First-principles data

An O atom (bonded to 3 In and 2 Zn; 3.64 Å from the defect) at interstitial H (charge +1; as a hydroxyl; nearest metals Zn at 2.4 Å, Zn at 2.5 Å, Ga at 2.6 Å, In at 2.8 Å and Zn at 2.8 Å) in InGaZnO4 (amorphous, quench rate = 270 K/ps) was studied in HSE06 on r2SCAN geometries (remark: such values missed their lab check; a learned potential made the glass; includes a lasting rearrangement of the glass), where its C_Q (e²qQ/h) of ¹⁷O equals 1.84 MHz.